First-principles data

crystal & symmetry & system & method & remark & rigid ΔW_sep per Al atom (doped minus pure crystal) [eV] & σ_max of the rigid traction–separation curve (estimated at the PBEsol peak position) [GPa] & peak traction change Δσ_max/σ_max,0 relative to the pure crystal (estimated at the PBEsol peak opening) [%] \\
\hline
Co & P63/mmc & cleavage through a sheet of Al on Co sites in the (0001) plane, 4.78 Al per nm² or 1 per 4 primitive cells of the plane, neutral cell, cut between atomic planes 1.98 Å apart & r2SCAN+rVV10 on rescaled PBEsol geometries & not checked against measurements & -0.57 & 34.3 & -7.0 \\